rhombohedral CdHgSeTe (R3m) ((0001) plane strained biaxially by +1%) was studied in Stillinger-Weber (force field), where its minimum optical phonon frequency ω_min at the Γ point (imaginary modes negative) equals 52.03 cm^-1.
rhombohedral Li₂NbO₆Sb (R-3) was studied in MACE-MPA-0+D3(BJ) (machine-learned potential), where its minimum optical phonon frequency ω_min at the Γ point (imaginary modes negative) equals 123.8 cm^-1.
Within PBE+D3(BJ), trigonal Al₄SSe₃ (P3m1) is found to have a minimum optical phonon frequency ω_min at the Γ point (imaginary modes negative) of 23.08 cm^-1.
Within MACE-MPA-0 (machine-learned potential), rhombohedral CaNiO₂ (R-3m) is found to have a minimum optical phonon frequency ω_min at the Γ point (imaginary modes negative) of 168.2 cm^-1.
Within PET-OMat-S (machine-learned potential), rhombohedral AlAs₆Ga₅ (R3) is found to have a minimum optical phonon frequency ω_min at the Γ point (imaginary modes negative) of 56.17 cm^-1.
YAlB2N4 (P3m1) was studied in PET-OMat-S (machine-learned potential), where its minimum optical phonon frequency ω_min at the Γ point (imaginary modes negative) equals -66.35 cm^-1.
cubic AuBiCa was studied in PBE+D3, where its minimum optical phonon frequency ω_min at the Γ point (imaginary modes negative) equals 90.22 cm^-1.
Within PET-OMat-S (machine-learned potential), monoclinic Ni₄SiTi₃ (Pm) is found to have a minimum optical phonon frequency ω_min at the Γ point (imaginary modes negative) of 95.68 cm^-1.
AgNa7O4 (R-3m) was studied in MACE-MPA-0 (machine-learned potential), where its minimum optical phonon frequency ω_min at the Γ point (imaginary modes negative) equals -104.1 cm^-1.
Ba2SrTi3O9 (P3m1) was studied in GGA-PBE, where its minimum optical phonon frequency ω_min at the Γ point (imaginary modes negative) equals 91.92 cm^-1.
Within SevenNet-l3i5 (machine-learned potential), rhombohedral GeHgMn₂Ni₄ (R-3m) is found to have a minimum optical phonon frequency ω_min at the Γ point (imaginary modes negative) of 70.88 cm^-1.
orthorhombic B₂Ru (Pmmn) ((001) plane strained biaxially by +0.8%) was studied in GGA-PBEsol, where its minimum optical phonon frequency ω_min at the Γ point (imaginary modes negative) equals 136.0 cm^-1.